TiRhAl2 (space group P-6m2) by BEEF-vdW (remark: without LO-TO splitting) → highest phonon wavenumber at q = 0 (without LO–TO splitting) 339 1/cm
rhombohedral LaFClI (space group R3m, rhombohedral) by rVV10 (remark: without LO-TO splitting) → highest phonon wavenumber at q = 0 (without LO–TO splitting) 299 1/cm
orthorhombic TiNb₂C₂ (space group Immm, orthorhombic) by HSE06 hybrid DFT (remark: without LO-TO splitting) → highest phonon wavenumber at q = 0 (without LO–TO splitting) 660 1/cm
tetragonal La₄GeP (space group P4/mmm, tetragonal) by DFT (PBEsol) (remark: without LO-TO splitting) → highest phonon wavenumber at q = 0 (without LO–TO splitting) 249 1/cm
rhombohedral V₂W₂O₁₁ (space group R3̄m, rhombohedral) by rVV10 (remark: without LO-TO splitting) → highest phonon wavenumber at q = 0 (without LO–TO splitting) 1009 1/cm
foordite (tin niobate) by r2SCAN meta-GGA (remark: without LO-TO splitting) → highest phonon wavenumber at q = 0 (without LO–TO splitting) 894 1/cm
Sr6SeTe5 (space group C2/m) by r2SCAN meta-GGA (remark: without LO-TO splitting) → highest phonon wavenumber at q = 0 (without LO–TO splitting) 152 1/cm
tetragonal MgLa₂SiO₆ (space group I4/m, tetragonal) by MACE-MPA-0 (machine-learned potential) (remark: without LO-TO splitting) → highest phonon wavenumber at q = 0 (without LO–TO splitting) 711 1/cm